DFT results

| Crystal | Symmetry | System | Theory | Remark | Result | experiment |
|---|---|---|---|---|---|---|
| SnCdMg₂Se₄ | No. 69 | - | SevenNet-l3i5 (machine-learned potential) | - | transverse acoustic velocity v_T in polycrystalline form 2.242 km/s; elastic Debye temperature θ_D 260.2 K | - |
| K₃AlF₆ (potassium hexafluoroaluminate) | No. 225 | biaxially strained by -1% in the (001) plane | SevenNet-l3i5 (machine-learned potential) | - | volume per atom 16.2 Å3/atom | - |
| LiLaTi2O6 | Amm2 | - | PBEsol | - | volume per atom 11.6 Å3/atom | - |
| perovskite potassium trifluorozincate | - | biaxially strained by +1.2% in the (110) plane | PET-OMat-S (machine-learned potential) | - | strain energy 1.480 meV atom⁻¹; mean in-plane stress (negative in compression) 1.379 GPa | - |
| ordered Sn₀.₅Ge₀.₅Se | No. 227 | - | OFR2 | - | ΔE_f -0.29 eV/atom | - |
| BiAuS₂ | No. 166 | - | PET-OMat-S (machine-learned potential) | - | C11 76.73 GPa; C12 89.39 GPa; C13 55.89 GPa; C33 80.06 GPa; C44 -41.79 GPa | - |
| Nb₂BiKO₆ | No. 121 | - | vdW-DF-C09 | - | volume per atom 13.0 Å3/atom | - |
| AgPdF₄ | No. 12 | - | PBEsol | - | ΔE_f -1.14 eV/atom | - |
| Zr₃SnBa₂O₉ | No. 123 | - | MACE-MPA-0 (machine-learned potential) | without LO-TO splitting | ω_max(Γ) 747 cm^-1 | - |
| BrI | Cmcm | -2% biaxial strain in the (001) plane | HSE06+D3 | - | unit-cell parameter a 7.319 Å; lattice parameter b 5.192 Å; lattice parameter c 8.612 Å; D_calc 4.198 g cm⁻³; mean nearest-neighbour distance 2.713 Å; shortest Br–neighbor distance in the first coordination shell 2.713 Å | unstrained BrI (orthorhombic, Cmc21): density = 4.3 g/cm³ (298 K) |
| SrSbS₄ | No. 2 | - | PBEsol | - | conduction-band effective mass 0.46 m₀ | - |
| GaBP₂ | No. 39 | - | r²SCAN+rVV10 | - | D_calc 3.001 g cm⁻³; mean nearest-neighbour distance 1.954 Å; unit-cell parameter a 7.148 Å; lattice parameter b 7.297 Å; lattice parameter c 6.047 Å; average first-shell bond length around the P site 1.869 Å | - |